{"formula": "dissociation of adsorbed CHCCCH into adsorbed CHCCC and H on Ru(10-15)", "xc": "r²SCAN+rVV10//rev-vdW-DF2", "remark": "not checked against measurements", "reaction energy (each species adsorbed separately) [eV]": -0.12}
{"formula": "Ti(N(CH3)2)2Cl2* + AlCl2* → Ti(N(CH3)2)2Cl* + AlCl3* on the Al-terminated Al3Ti(110) surface", "xc": "RPBE//rev-vdW-DF2", "remark": "this method puts whole depositions too far uphill", "reaction energy (each species adsorbed separately) [eV]": -0.29}
{"formula": "Co(0001) (clean surface)", "case": "reaction Ru(tmm)(CO)3 → C7H5O3Ru* + H* (by C-H scission; Ru(tmm)(CO)3 = tricarbonyl(trimethylenemethane)ruthenium) at a full inhibitor layer of 3-hexyne (bound by hexyne → C6H9* + ½ H2; 3.4 per nm²), 1.47 nm² of surface per supercell", "xc": "r²SCAN+rVV10", "remark": "not checked against measurements", "reaction energy (from the separated reactants to the adsorbed products) [eV]": 1.57}
{"formula": "4H-SiC(0001) with bilayer-height steps and H termination away from the reaction site", "case": "reaction NH2* → NH* + H* (decomposition of an adsorbed fragment; the group's H moves to a surface C atom that is two bonds from its site) at two neighbouring atoms of a step's edge (C-NH2 and bare C), slab model with a 2.62 nm² lateral cell", "xc": "HSE06-D3(BJ)//r²SCAN+rVV10", "remark": "not checked against measurements; the reference surface relaxed to a lower form", "reaction energy [eV]": -0.33}
{"formula": "ring opening of adsorbed cyclo[CCCHCHCH] to adsorbed CCHCHCHC on the mixed Al/Sc-terminated Al3Sc(111) surface", "xc": "optB88-vdW//rev-vdW-DF2", "remark": "not checked against measurements", "reaction energy (each species adsorbed separately) [eV]": 0.70}
{"formula": "reaction Mo(N(CH3)2)* + H* → Mo* + HN(CH3)2* on Si-terminated tetragonal MoSi2(112)", "xc": "r²SCAN+rVV10//rev-vdW-DF2", "remark": "this method puts whole depositions too far uphill", "reaction energy (each species adsorbed separately) [eV]": 0.74}
{"formula": "bare Cu(100)", "case": "reaction BuSH → SBu* + H* (by S-H scission; BuSH = butanethiol), 1.01 nm² cell", "xc": "optB88-vdW//r²SCAN+rVV10", "remark": "not checked against measurements", "reaction energy (from the separated reactants to the adsorbed products, with the surface annealed) [eV]": -1.86}
{"formula": "AlCl2* + CuCl* → AlCl3* + Cu* on θ-CuAl2(001) (Al termination)", "xc": "optB88-vdW//rev-vdW-DF2", "remark": "this method puts whole depositions too far uphill; the surface itself rearranges", "reaction energy (each species adsorbed separately) [eV]": -0.07}
{"formula": "Br-covered Al(111) (0.9 Br atoms per nm² on the terrace)", "case": "etch step *AlBr + *Br → AlBr2(g) (the Al is an adatom, and takes Br from the terrace), periodic surface cell, 1.10 nm² in area", "xc": "r²SCAN+rVV10", "remark": "not checked against measurements", "reaction energy (to the adsorbed products, before desorption) [eV]": -0.31}
{"formula": "formation of cyclo[C(CH3)CH2CH2CHCH]* and H* from cyclo[C(CH3)CH2CH2CH2CH]* on the Pt(111) facet", "xc": "optB88-vdW//rev-vdW-DF2", "remark": "not checked against measurements", "reaction energy (each species adsorbed separately) [eV]": -0.13}
{"formula": "the reaction Ti(NH3)I2* → TiI2* + NH3* on N/Ti-terminated TiN(100)", "xc": "rev-vdW-DF2", "remark": "this method puts whole depositions too far uphill", "reaction energy (each species adsorbed separately) [eV]": 0.06}
{"formula": "bare tetragonal SrTiO3(001), TiO2-ended", "case": "etch step HBr(g) → Br (on 1 Ti) + H (on 1 O) (HBr splitting its H-Br bond, starting over Ti and O), 1.21 nm² cell", "xc": "rev-vdW-DF2//r²SCAN+rVV10", "remark": "not checked against measurements", "reaction energy (from the separated reactants to the product) [eV]": -1.69}